First-principles data

Formula, Symmetry, Case, Method, Remark, Result
Sr2HfTiO6, P4/mmm, +1% uniaxial strain along [100], r2SCAN meta-GGA, -, ΔE vs. the undeformed cell 1.031 meV per atom; tension-positive uniaxial stress 2.726 GPa
MgCaAsI, #25, +1.5% biaxial strain parallel to (001), DFT-LDA, -, ΔE vs. the undeformed cell 1.395 meV per atom; average in-plane stress (tensile positive) 0.412 GPa
Ga2SeS, -, "2D sheet, uniaxial strain εxx = +2%, x ∥ shortest lattice vector", DFT (PBE), -, ΔE vs. the undeformed cell 2.311 meV per atom; 2D uniaxial stress σ (positive in tension) 1.327 N/m; hole eff. mass (directional harmonic avg.) 3.150 m₀
NbTaAsP, #44, "(001) biaxial strain, ε∥ = +2%, ε⊥ = 0", PET-MAD-S 1.6 (machine-learned potential), -, ΔE vs. the undeformed cell 16.42 meV per atom; average in-plane stress (tensile positive) 7.630 GPa
TiZrCaSrO6, #112, "+2% strain along the [001] axis, no transverse cell relaxation", PET-OMAD-S (machine-learned potential), -, ΔE vs. the undeformed cell 5.156 meV per atom; tension-positive uniaxial stress 6.462 GPa
L12 La3In, Pm-3m, +2% biaxial strain in the (110) plane, MACE-MPA-0 (machine-learned potential), -, ΔE vs. the undeformed cell 6.075 meV per atom; average in-plane stress (tensile positive) 1.450 GPa
cobalt monoboride (CoB), #62, "+2.4% strain along the [010] axis, no transverse cell relaxation", DFT (PBE), -, ΔE vs. the undeformed cell 6.011 meV per atom; tension-positive uniaxial stress 10.92 GPa
B2 TiRu, Pm-3m, +3% uniaxial strain along [001], r2SCAN meta-GGA, doubtful, ΔE vs. the undeformed cell 13.66 meV per atom
BAl3As4, #38, +1.5% biaxial strain parallel to (100), PET-OMat-S+D3(BJ) (machine-learned potential), -, ΔE vs. the undeformed cell 5.116 meV per atom; average in-plane stress (tensile positive) 2.620 GPa
HfSn2, P6222, +2.4% biaxial strain in the (0001) plane, DFT (PBEsol), doubtful, ΔE vs. the undeformed cell 17.25 meV per atom
GaBP2, #160, -4.5% biaxial strain parallel to (0001), rev-vdW-DF2, -, ΔE vs. the undeformed cell 50.39 meV per atom; average in-plane stress (tensile positive) -11.70 GPa
TaNbMo2P4, Amm2, +3% biaxial strain in the (001) plane, MACE-MPA-0 (machine-learned potential), -, ΔE vs. the undeformed cell 32.20 meV per atom; average in-plane stress (tensile positive) 10.90 GPa
ZrHfS2Se2, #164, "(0001) biaxial strain, ε∥ = +2%, ε⊥ = 0", PBE+D3(BJ), -, ΔE vs. the undeformed cell 8.249 meV per atom; average in-plane stress (tensile positive) 2.850 GPa
CuLu3S3Te2, #189, +1.5% biaxial strain parallel to (10-10), DFT (PBE), -, ΔE vs. the undeformed cell 1.703 meV per atom; average in-plane stress (tensile positive) 0.551 GPa
GaAl5P3Sb3, Cm, -1% uniaxial strain along [010], DFT-LDA, -, ΔE vs. the undeformed cell 0.732 meV per atom; tension-positive uniaxial stress -0.958 GPa
ZnHgTe2, #156, +0.75% biaxial strain parallel to (0001), DFT (PBE), -, ΔE vs. the undeformed cell 0.783 meV per atom; average in-plane stress (tensile positive) 0.537 GPa